{"compound": "Cu5Ni", "space_group": "C2/m, #12", "method": "GGA-PBEsol", "formation energy [eV/atom]": 0.0}
{"compound": "Bi3SbTe6", "system": "sheet", "method": "GGA-PBEsol", "formation energy [eV/atom]": -0.2}
{"compound": "Sn8LaSr", "space_group": "Amm2, #38", "method": "GGA-PBE", "remark": "doubtful: it includes the strain energy of another functional's geometry", "formation energy [eV/atom]": -0.4}
{"compound": "AlMn2Nb", "space_group": "Fm-3m, #225", "method": "GGA-PBE", "formation energy [eV/atom]": -0.3}
{"compound": "orthorhombic CaF2", "method": "PBEsol+D3(BJ)", "remark": "doubtful: it includes the strain energy of another functional's geometry", "formation energy [eV/atom]": -4.0, "lab value": "CaF2 (Fm-3m): formation enthalpy = -290.2 kcal/mol (291 K, precipitated)"}
{"compound": "Nb3ZrN4", "space_group": "Pm-3m, #221", "method": "GGA-PBE", "formation energy [eV/atom]": -1.2}
{"compound": "InAl5Ga6As3Sb9", "space_group": "Cm, #8", "method": "GGA-PBEsol", "formation energy [eV/atom]": -0.2}
{"compound": "ordered Si1.5Ge1.5N4", "space_group": "Pm, #6", "method": "GGA-PBEsol", "remark": "doubtful", "formation energy [eV/atom]": -0.7}
{"compound": "rutile VO2", "space_group": "P42/mnm", "method": "GGA-PBE", "remark": "doubtful: it includes the strain energy of another functional's geometry", "formation energy [eV/atom]": -2.4, "lab value": "formation enthalpy = -713 kJ/mol, or -2.46 eV/atom (tetragonal)"}
{"compound": "Fe4CoNi3Al8", "space_group": "Pm-3m", "method": "PET-OMat-S (machine-learned potential)", "formation energy [eV/atom]": -0.5}
{"compound": "Al5GaAs6", "space_group": "Pmm2, #25", "method": "GGA-PBE", "formation energy [eV/atom]": -0.5}
{"compound": "CuZnY2", "space_group": "Fm-3m, #225", "method": "PET-MAD-S 1.6 (machine-learned potential)", "formation energy [eV/atom]": -0.3}
{"compound": "PbSiGe2", "space_group": "R3m", "method": "GGA-PBEsol", "formation energy [eV/atom]": 0.2}
{"compound": "Pd3Sb4", "space_group": "C2/m, #12", "method": "WC", "formation energy [eV/atom]": -0.3}
{"compound": "Bi3Se4", "space_group": "R-3m, #166", "system": "2D sheet, number of layers: 1", "method": "PBE+D3", "formation energy [eV/atom]": -0.3}
{"compound": "α-GaGeTe", "system": "2D sheet, number of layers: 1", "method": "LDA", "remark": "doubtful: it includes the strain energy of another functional's geometry", "formation energy [eV/atom]": -0.2}
{"compound": "ordered Mg0.25Zn0.75SiO3", "space_group": "C2, #5", "method": "GGA-PBEsol", "formation energy [eV/atom]": -2.4}
{"compound": "RuMnP2", "space_group": "Pmc2_1, #26", "method": "r2SCAN+rVV10", "remark": "doubtful: it includes the strain energy of another functional's geometry", "formation energy [eV/atom]": -0.6}
{"compound": "TlYMg", "space_group": "P-62m, #189", "method": "MACE-MPA-0 (machine-learned potential)", "formation energy [eV/atom]": -0.4}
{"compound": "ordered Sn0.5Si0.25Ge0.25O2", "space_group": "Immm, #71", "method": "GGA-PBEsol", "formation energy [eV/atom]": -1.9}
{"compound": "ScGe2SbS5", "space_group": "P3m1, #156", "method": "SevenNet-0 (machine-learned potential)", "remark": "doubtful: it includes the strain energy of another functional's geometry", "formation energy [eV/atom]": -0.6}
{"compound": "Na2Se3", "space_group": "Cmc21", "method": "vdW-DF-cx", "formation energy [eV/atom]": -0.7}
{"compound": "ordered In0.8Al0.2Sb0.4As0.6", "space_group": "C2, #5", "method": "PET-OMat-S (machine-learned potential)", "formation energy [eV/atom]": -0.2}
{"compound": "Al3Ga3AsP5", "space_group": "Cm, #8", "method": "GGA-PBEsol", "formation energy [eV/atom]": -0.5}